Within HISS + one-dimensional multiphonon theory with HSE06 coupling, the complex formed by a Sn substitutional on Zn and a H interstitial defect in wurtzite ZnO (net magnetization 0 μB (q = +3), 1 μB (q = +2), metastable geometry for q = +3) (remark: one charge is never the lowest (negative U); the pair isn't bound at some charges; one vibration describes it poorly; from an extrapolated curve; near or past the s-wave limit, so it only shows fast capture; such values missed their lab check badly, and real capture can be far faster) is found to have a σn(T = 300 K) for direct multiphonon capture of an electron at a defect of charge +3 of 1.2e-11 cm².